Calculated properties

crystal, case, method, mean In-Cl bond length [Å], mean In-O bond length [Å], mean In-N bond length [Å], shortest intermolecular O-H contact [Å], shortest intermolecular Cl-H contact [Å], shortest intermolecular C-H contact [Å]
solid In(dmap)2Cl, "molecular crystal, space group P-1, 2 formula units per primitive cell, hypothetical packing copied from the Ga analogue", rev-vdW-DF2, 2.410, 2.080, 2.330, 2.23, 2.78, 2.86